r²SCAN gives Fe3CoB2 [Pma2] a crystallographic density Dx of 7.63 g/cm³, a decomposition energy (negative if stable) of 16 meV atom⁻¹, an E_coh of 5.42 eV atom⁻¹ and a N(EF) of 0.47 per eV per atom.
r2SCAN+rVV10 predicts that K2Ba2V3F12 [P3] has a crystallographic density Dx of 4.47 g/cm³ and an E_coh of 5.10 eV atom⁻¹.
r2SCAN+D4 gives germanium telluride [Pnma] a crystallographic density Dx of 5.91 g/cm³. Experimentally, GeTe (R3m) has a density of 6.2 g/cm³ (approximate).
r2SCAN+U+rVV10 predicts that Mn2Pt5O12 [P-1] has a crystallographic density Dx of 9.06 g/cm³ and a decomposition energy (negative if stable) of 105 meV atom⁻¹.
GGA-PBE predicts that Sc2NiSi [Pmn2_1] has a crystallographic density Dx of 4.15 g/cm³, a decomposition energy (negative if stable) of 50 meV atom⁻¹, an E_coh of 5.07 eV atom⁻¹ and a N(EF) of 0.36 per eV per atom.
r²SCAN gives FeNiBe2Si [I4mm] a crystallographic density Dx of 5.72 g/cm³, a decomposition energy (negative if stable) of 93 meV atom⁻¹, an E_coh of 4.58 eV atom⁻¹ and a N(EF) of 0.24 per eV per atom.
r²SCAN predicts that potassium azide [P4/mmm] has a crystallographic density Dx of 1.96 g/cm³ and an E_coh of 3.97 eV atom⁻¹. When KN3 (I4/mcm) is measured, the density is 2.04 g/cm³ (293 K).
r2SCAN+rVV10 gives NiFe2O2F4 [C2/m] a crystallographic density Dx of 4.78 g/cm³, a decomposition energy (negative if stable) of 102 meV atom⁻¹ and an E_coh of 4.75 eV atom⁻¹.
r2SCAN+rVV10 gives Bi2MnO3F3 [P-1] a crystallographic density Dx of 7.94 g/cm³, a decomposition energy (negative if stable) of 70 meV atom⁻¹ and an E_coh of 4.32 eV atom⁻¹.
GGA-PBE predicts that La2MnCo3 [R-3m] has a crystallographic density Dx of 8.43 g/cm³, a decomposition energy (negative if stable) of 77 meV atom⁻¹, an E_coh of 4.57 eV atom⁻¹ and a N(EF) of 1.05 per eV per atom.
r²SCAN predicts that zinc aluminum selenide [Pm] has a crystallographic density Dx of 4.25 g/cm³, a decomposition energy (negative if stable) of 53 meV atom⁻¹ and an E_coh of 3.62 eV atom⁻¹. Measurements on ZnAl2Se4 (I-4) find a density of 4.37 g/cm³ (direct experimental density, not x-ray).
r²SCAN predicts that Ni8Fe3S12 [P-31m] has a crystallographic density Dx of 5.01 g/cm³, a decomposition energy (negative if stable) of 46 meV atom⁻¹, an E_coh of 4.23 eV atom⁻¹ and a N(EF) of 0.35 per eV per atom.
r²SCAN predicts that CuTi2O5 [C2/m] has a crystallographic density Dx of 4.42 g/cm³ and a decomposition energy (negative if stable) of 167 meV atom⁻¹.
r²SCAN predicts that CaSbF7 [Imma] has a crystallographic density Dx of 2.96 g/cm³, a decomposition energy (negative if stable) of 26 meV atom⁻¹ and an E_coh of 4.25 eV atom⁻¹.
GGA-PBE predicts that PrAsS [Pnma] (spin polarization neglected) has a crystallographic density Dx of 5.87 g/cm³ and a N(EF) of 0.01 per eV per atom.
r²SCAN predicts that AgUOsO6 [P21] has a crystallographic density Dx of 8.48 g/cm³ and an E_coh of 5.59 eV atom⁻¹.